Task: estimate the SCAN result for GeSiO4 in Cmmm (at 6 GPa).
Answer: conduction-band effective mass 0.35 m₀

Task: estimate the PBEsol result for rhombohedral double perovskite Ba₂BiO₆Ta (under biaxial strain of -3% in the (0001) plane, other dimensions fixed).
Answer: conduction-band effective mass 0.49 m₀

Task: estimate the PBEsol result for Pb3ZrTi2O9 in Cmmm.
Answer: conduction-band effective mass 0.69 m₀

Task: estimate the PBEsol result for trigonal Al₂Ga₃InN₆ in P3m1, no. 156 (under biaxial strain of -2.25% in the (0001) plane, other dimensions fixed).
Answer: conduction-band effective mass 0.23 m₀

Task: estimate the PBEsol result for kyanite (Al₂O₅Si).
Answer: conduction-band effective mass 0.40 m₀

Q: What does PBE+D3(BJ) give for rhombohedral S₂W ((0001) biaxial strain, ε = -3.6%)?
A: The conduction-band effective mass is 0.43 m₀.

Q: What does r2SCAN give for a two-dimensional crystal of SSeSn (uniaxial Δa/a_0 = +2.4% at fixed transverse dimensions, with a the shortest lattice vector)?
A: The conduction-band effective mass is 0.35 m₀.

Task: estimate the r2SCAN result for BrCl₂CsPb perovskite in P4/mmm, no. 123 ((100) biaxial strain, ε = -1%).
Answer: conduction-band effective mass 0.22 m₀

Task: estimate the PBE result for trigonal MoO₉TeW in P3m1, no. 156.
Answer: conduction-band effective mass 0.54 m₀

Q: What does PBE give for orthorhombic AlN₃Sc₂ in Immm, no. 71 (under biaxial strain of +1% in the (001) plane, other dimensions fixed) (remark: doubtful)?
A: The conduction-band effective mass is 0.32 m₀.

Q: What does PBE+D3(BJ) give for tetragonal Br₂CaH₂K₂ in P4/mmm, no. 123?
A: The conduction-band effective mass is 0.83 m₀.

Q: What does PBEsol give for orthorhombic GeSi₅Sn₂ in Cmm2, no. 35 (remark: doubtful: the gap is so narrow that the bands may be inverted)?
A: The conduction-band effective mass is 0.35 m₀.

Q: What does PBE give for tetragonal O₆PbSnTi₂ in P4/mmm, no. 123 (remark: doubtful)?
A: The conduction-band effective mass is 0.62 m₀.

Task: estimate the r2SCAN+D3(BJ)-ATM result for monoclinic Cd₂S₃Te₃Zn₄ in Cm, no. 8 ((001) biaxial strain, ε = +2%).
Answer: conduction-band effective mass 0.14 m₀

Q: What does SCAN give for Zr3TiO6Se2 in Pm (remark: doubtful)?
A: The conduction-band effective mass is 2.87 m₀.

Q: What does LAK give for orthorhombic GaO₄V in Cmmm, no. 65?
A: The conduction-band effective mass is 0.84 m₀.

Task: estimate the PBEsol result for monoclinic Br₆CsGe₂K in Pm, no. 6 ([100] axis strained uniaxially by -2%).
Answer: conduction-band effective mass 0.51 m₀

Task: estimate the r2SCAN+rVV10 result for hexagonal Mo₃O₈W in P6̄m2, no. 187 ([11̄00] axis strained uniaxially by +2%).
Answer: conduction-band effective mass 0.64 m₀

Q: What does PBE give for trigonal CaN₂Zn₂ in P3̄m1, no. 164?
A: The conduction-band effective mass is 0.10 m₀.

Q: What does PBE give for Si6Ge5Sn in Cm (+1.5% shear strain between [010] and [100]) (remark: doubtful: the gap is so narrow that the bands may be inverted)?
A: The conduction-band effective mass is 0.07 m₀.

Q: What does r2SCAN give for a sheet of MgI2?
A: The conduction-band effective mass is 0.40 m₀.

Q: What does PBEsol give for trigonal Hg₃Mg₃SeTe₅ in P3m1, no. 156 (remark: doubtful: the gap is so narrow that the bands may be inverted)?
A: The conduction-band effective mass is 0.04 m₀.

Task: estimate the PBE result for orthorhombic Cd₃MgTe₄ in Amm2, no. 38.
Answer: conduction-band effective mass 0.08 m₀

Task: estimate the GLLB-SC result for monoclinic CdHg₅Te₆ in C2, no. 5 ((001) biaxial strain, ε = +2%).
Answer: conduction-band effective mass 0.33 m₀